r2SCAN gives hcp Ru (10-12)[1-210] symmetric tilt grain boundary containing Rh (one solute atom per 0.69 nm²) (remark: not checked against measurements) an E(solute at its most stable site on either fracture surface) − E(solute on a substitutional site in bulk Ru) of -0.40 eV.